{"formula": "In₂GaN₃", "sg": "P3m1, no. 156", "case": "neutral vacancy on the In sublattice (site 3 of 4), 36-atom cell", "xc": "PBE", "mean outward displacement of first-shell atoms from the defect site [angstrom]": 0.180, "largest displacement of a host atom [angstrom]": 0.287}
{"formula": "TiPtSe₄", "sg": "P-3m1, no. 164", "case": "neutral vacancy on the Ti sublattice, 36-atom cell", "xc": "PBE+D3(BJ)", "mean outward displacement of first-shell atoms from the defect site [angstrom]": -0.060, "largest displacement of a host atom [angstrom]": 0.228}
{"formula": "Mg₃Zn₅O₈", "sg": "P3m1, no. 156", "case": "neutral vacancy on the Mg sublattice (site 2 of 3), 48-atom cell", "xc": "PBEsol", "mean outward displacement of first-shell atoms from the defect site [angstrom]": 0.286, "largest displacement of a host atom [angstrom]": 0.577}
{"formula": "Zr₂Sn₂S₇Se", "sg": "Cm, no. 8", "case": "neutral vacancy on the Zr sublattice (next to 5 S and 1 Se), 24-atom cell", "xc": "r2SCAN", "mean outward displacement of first-shell atoms from the defect site [angstrom]": -0.192, "largest displacement of a host atom [angstrom]": 0.802}
{"formula": "monoclinic LiYO₂", "sg": "P2₁/c, no. 14", "case": "neutral vacancy on the O sublattice (4-fold site), 32-atom cell", "xc": "PBE", "remark": "doubtful: the result may have an error that comes from the set-up or the analysis", "mean outward displacement of first-shell atoms from the defect site [angstrom]": 0.063}
{"formula": "LaCu2Ge2", "sg": "I4/mmm", "case": "neutral La vacancy, 25-atom cell", "xc": "PBEsol", "mean outward displacement of first-shell atoms from the defect site [angstrom]": -0.009, "largest displacement of a host atom [angstrom]": 0.030}
{"formula": "CaCdF₄", "sg": "R-3m, no. 166", "case": "neutral Cd-on-Ca antisite defect, 24-atom cell", "xc": "PBEsol", "mean outward displacement of first-shell atoms from the defect site [angstrom]": -0.001, "largest displacement of a host atom [angstrom]": 0.004}
{"formula": "Ge2Si3", "sg": "Imm2", "case": "neutral Si vacancy (site 3 of 6), 30-atom cell", "xc": "PBE", "mean outward displacement of first-shell atoms from the defect site [angstrom]": -0.143, "largest displacement of a host atom [angstrom]": 0.212}
{"formula": "Sn3GeO8", "sg": "Pmm2", "case": "neutral O vacancy (site 8 of 8), 24-atom cell", "xc": "PBE", "mean outward displacement of first-shell atoms from the defect site [angstrom]": -0.169, "largest displacement of a host atom [angstrom]": 0.633}
{"formula": "Nb₄VSe₈", "sg": "P6₃/mmc, no. 194", "case": "neutral vacancy on the Se sublattice (3-fold site), 26-atom cell", "xc": "PBEsol", "mean outward displacement of first-shell atoms from the defect site [angstrom]": -0.036, "largest displacement of a host atom [angstrom]": 0.071}
{"formula": "Mg3Cd3S4Se2", "sg": "Cm", "case": "neutral S vacancy (site 4 of 4), 36-atom cell", "xc": "PBEsol", "mean outward displacement of first-shell atoms from the defect site [angstrom]": -0.141, "largest displacement of a host atom [angstrom]": 1.061}
{"formula": "ScLiSn", "sg": "F-43m, no. 216", "case": "neutral Sn-on-Sc antisite defect, 24-atom cell", "xc": "PBE", "mean outward displacement of first-shell atoms from the defect site [angstrom]": -0.108, "largest displacement of a host atom [angstrom]": 0.108}
{"formula": "HfZr₃CN₃", "sg": "Pmmm, no. 47", "case": "neutral Hf-on-Zr antisite defect (site 1 of 2), 32-atom cell", "xc": "r2SCAN", "mean outward displacement of first-shell atoms from the defect site [angstrom]": -0.025, "largest displacement of a host atom [angstrom]": 0.027}
{"formula": "ScVB₄", "sg": "Pmmm, no. 47", "case": "neutral vacancy on the B sublattice (site 1 of 2), 24-atom cell", "xc": "PBE", "mean outward displacement of first-shell atoms from the defect site [angstrom]": 0.021, "largest displacement of a host atom [angstrom]": 0.065}
{"formula": "GaAl2N3", "sg": "P3m1", "case": "neutral N vacancy (site 3 of 6), 48-atom cell", "xc": "PBE", "mean outward displacement of first-shell atoms from the defect site [angstrom]": -0.065, "largest displacement of a host atom [angstrom]": 0.091}
{"formula": "BiSb₃SeTe₅", "sg": "Cm, no. 8", "case": "neutral Te-on-Sb antisite defect (site 1 of 3), 30-atom cell", "xc": "PBE+D3(BJ)", "mean outward displacement of first-shell atoms from the defect site [angstrom]": 0.027, "largest displacement of a host atom [angstrom]": 0.162}